Calculated properties

When [Hf(C<sub>4</sub>H<sub>3</sub>O<sub>5</sub>)(OH)<sub>3</sub>]2− in water (distorted octahedral, singlet, ligand bound by 1 alcohol O and 2 carboxyl O; ligand, in any protonation state: L-malate) is calculated with ωB97M-V/SMD//B3LYP-D4 with no outer waters, the intrinsic atomic orbital charge on Hf is 1.66 e, the intrinsic atomic orbital charge on the L-malate ligand is -2.08 e, the mean intrinsic atomic orbital charge per hydroxide ligand is -0.53 e and the intrinsic atomic orbital charge on the most positive H is 0.388 e.